Calculated properties

## m-HfO2, hafnium-site indium neighboring hafnium-site niobium, spin-polarized, total moment 0 μB at charge state 0 and 1 μB at charge state -1
HSE06 + one-dimensional multiphonon theory results
remark: such values missed their lab check badly, and real capture can be far faster
direct NMP electron capture cross section, 300 K, charge state 0: 5.2e-16 cm²
direct NMP electron capture cross section, 150 K, charge state 0: 4.9e-16 cm²
direct NMP electron capture cross section, 450 K, charge state 0: 7.1e-16 cm²
electron trapping coefficient at 300 K via direct multiphonon emission, trap charge state 0 prior to capture: 4.9e-09 cm³/s
Ea of the electron capture cross section around 300 K, defect initially in charge state 0: 0.01 eV

## periclase (MgO), magnesium-site platinum, spin-polarized, total moment 2 μB at charge state 0 and 1 μB at charge state -1
r2SCAN + one-dimensional multiphonon theory with HSE06 coupling results
remark: from an extrapolated curve; such values missed their lab check badly, and real capture can be far faster
direct NMP electron capture cross section, 300 K, charge state 0: 2e-14 cm²

## ceria (CeO2) [Fm-3m, #225], cerium-site scandium, spin-polarized, total moment 3 μB at charge state +2 and 2 μB at charge state +1
r2SCAN + one-dimensional multiphonon theory with HSE06 coupling results
remark: the same atoms are lower as another defect; the carrier changes its orbital on the way; from an extrapolated curve; such values missed their lab check badly, and real capture can be far faster
direct multiphonon hole capture cross-section at 300 K, charge state +1: 3.5e-19 cm²

## wurtzite GaN, nitrogen-site sulfur neighboring interstitial hydrogen, spin-polarized, total moment 0 μB at charge state +2 and 1 μB at charge state +1
DD-r2SCAN + one-dimensional multiphonon theory with HSE06 coupling results
remark: one charge is never the lowest (negative U); the pair isn't bound at some charges; from an extrapolated curve; near or past the s-wave limit, so it only shows fast capture; such values missed their lab check badly, and real capture can be far faster
direct NMP electron capture cross section, 300 K, charge state +2: 1.2e-12 cm²

## β-Ga2O3, oxygen-site phosphorus, O site with Ga coordination number 4 and average bond distance 2.01 Å, supercell moment 0 μB for charge +5, 1 μB for charge +4
DD-r2SCAN + one-dimensional multiphonon theory with HSE06 coupling results
remark: it has rearranged away from the named sites; the same atoms are lower as another defect; one charge is never the lowest (negative U); an unsure charge correction; the carrier changes its orbital on the way; from an extrapolated curve; near or past the s-wave limit, so it only shows fast capture; such values missed their lab check badly, and real capture can be far faster
direct NMP electron capture cross section, 300 K, charge state +5: 3.6e-13 cm²

## bixbyite In2O3 [Ia-3], Sn on In's site next to a vacancy of In, on the In site with 6 O neighbours at a mean 2.18 Å and the In site with 6 O neighbours at a mean 2.19 Å, net spin 1 μB at charge -1 and 0 μB at charge -2, in a metastable form at charge -2
HISS + one-dimensional multiphonon theory with HSE06 coupling results
remark: one charge is never the lowest (negative U); such values missed their lab check badly, and real capture can be far faster
direct NMP electron capture cross section, 300 K, charge state -1: 6.7e-17 cm²

## diamond cubic Si [Fd-3m, #227], aluminum at a substitutional site neighboring aluminum at a substitutional site, spin-polarized, total moment 1 μB at charge state -1 and 0 μB at charge state -2
r2SCAN + one-dimensional multiphonon theory with HSE06 coupling results
remark: the pair isn't bound at some charges; one charge would lose its carrier to a band; other routes probably dominate; such values missed their lab check badly, and real capture can be far faster
direct NMP electron capture cross section, 300 K, charge state -1: 1e-22 cm²

## ordered Hf0.5Zr0.5O2 [Pc, #7], oxygen-site carbon, O position, neighbour shell 2 Hf + 2 Zr averaging 2.19 Å, spin moment 0 μB at q = +2, 1 μB at q = +1, metastable at q = +2
HISS + one-dimensional multiphonon theory with HSE06 coupling results
remark: one charge is never the lowest (negative U); the host also self-traps holes; such values missed their lab check badly, and real capture can be far faster
direct multiphonon hole capture cross-section at 300 K, charge state +1: 1.4e-23 cm²

## 4H-SiC, carbon interstitial neighboring a carbon interstitial, spin-polarized, total moment 0 μB at charge state +2 and 1 μB at charge state +1
r2SCAN + one-dimensional multiphonon theory with HSE06 coupling results
remark: from an extrapolated curve; other routes probably dominate; such values missed their lab check badly, and real capture can be far faster
direct NMP electron capture cross section, 300 K, charge state +2: 3.1e-23 cm²

## Ga1 In1 O4 Zn1 [P2/m, #10], zinc-site lithium neighboring interstitial fluorine, cation-ordered structure, total magnetic moment 4 μB for q = +2 and 3 μB for q = +1
HISS + one-dimensional multiphonon theory with HSE06 coupling results
remark: the same atoms are lower as another defect; such values missed their lab check badly, and real capture can be far faster
direct multiphonon hole capture cross-section at 300 K, charge state +1: 1.2e-19 cm²

## sapphire (Al2O3), aluminum-site beryllium, spin-polarized, total moment 3 μB at charge state +2 and 2 μB at charge state +1
HISS + one-dimensional multiphonon theory with HSE06 coupling results
remark: the spin is unsure; the carrier changes its orbital on the way; such values missed their lab check badly, and real capture can be far faster
direct multiphonon hole capture cross-section at 300 K, charge state +1: 2.7e-18 cm²

## β-Si3N4, silicon-site aluminum neighboring nitrogen-site oxygen, N site with Si coordination number 3 and average bond distance 1.73 Å, supercell moment 1 μB for charge -1, 0 μB for charge -2
DD-r2SCAN + one-dimensional multiphonon theory with HSE06 coupling results
remark: one charge is never the lowest (negative U); the pair isn't bound at some charges; such values missed their lab check badly, and real capture can be far faster
direct NMP electron capture cross section, 300 K, charge state -1: 2e-19 cm²

## wurtzite AlN, aluminum-site gallium neighboring a nitrogen monovacancy, spin-polarized, total moment 0 μB at charge state +1 and 1 μB at charge state 0
DD-r2SCAN + one-dimensional multiphonon theory with HSE06 coupling results
remark: from an extrapolated curve; other routes probably dominate; such values missed their lab check badly, and real capture can be far faster
direct NMP electron capture cross section, 300 K, charge state +1: 2e-18 cm²

## rhombohedral LaAlO3, aluminum-site copper, spin-polarized, total moment 1 μB at charge state -1 and 0 μB at charge state -2
DD-r2SCAN + one-dimensional multiphonon theory with HSE06 coupling results
remark: such values missed their lab check badly, and real capture can be far faster
direct NMP electron capture cross section, 300 K, charge state -1: 5.1e-17 cm²

## tetragonal SrTiO3 [I4/mcm, #140], titanium-site ruthenium, spin-polarized, total moment 3 μB at charge state +1 and 2 μB at charge state 0
HISS + one-dimensional multiphonon theory with HSE06 coupling results
remark: depends on the cell's size; may include a distortion of the host itself; from an extrapolated curve; other routes probably dominate; such values missed their lab check badly, and real capture can be far faster
direct NMP electron capture cross section, 300 K, charge state +1: 5.3e-17 cm²

## monoclinic ZrO2, zirconium-site cadmium, spin-polarized, total moment 1 μB at charge state -1 and 0 μB at charge state -2
HISS + one-dimensional multiphonon theory with HSE06 coupling results
remark: one charge is never the lowest (negative U); the host also self-traps holes; from an extrapolated curve; near or past the s-wave limit, so it only shows fast capture; such values missed their lab check badly, and real capture can be far faster
direct multiphonon hole capture cross-section at 300 K, charge state -2: 5e-14 cm²

## anatase TiO2 [I4_1/amd, #141], titanium-site nickel, spin-polarized, total moment 2 μB at charge state +2 and 1 μB at charge state +1
HSE06 + one-dimensional multiphonon theory results
remark: the same atoms are lower as another defect; the host also self-traps holes; from an extrapolated curve; such values missed their lab check badly, and real capture can be far faster
direct multiphonon hole capture cross-section at 300 K, charge state +1: 1.9e-17 cm²
direct multiphonon hole capture cross-section at 150 K, charge state +1: 7.3e-18 cm²
direct multiphonon hole capture cross-section at 450 K, charge state +1: 3.1e-17 cm²
hole capture coefficient Cp at 300 K by direct multiphonon capture, initial charge state +1: 1.8e-10 cm³/s
Ea(σp) near 300 K, q = +1 before capture: 0.04 eV

## rutile SnO2 [P42/mnm], Cu on Sn's site, net spin 3 μB at charge 0 and 2 μB at charge -1
HISS + one-dimensional multiphonon theory with HSE06 coupling results
remark: the spin is unsure; from an extrapolated curve; near or past the s-wave limit, so it only shows fast capture; such values missed their lab check badly, and real capture can be far faster
direct multiphonon hole capture cross-section at 300 K, charge state -1: 1.3e-12 cm²

## α-quartz SiO2 [P3_221, #154], oxygen-site carbon neighboring an oxygen monovacancy, spin-polarized, total moment 1 μB at charge state +1 and 2 μB at charge state 0
DD-r2SCAN + one-dimensional multiphonon theory with HSE06 coupling results
remark: the spin is unsure; a lower electronic state was found; the carrier changes its orbital on the way; from an extrapolated curve; depends on where the coupling is taken; such values missed their lab check badly, and real capture can be far faster
direct NMP electron capture cross section, 300 K, charge state +1: 5.1e-16 cm²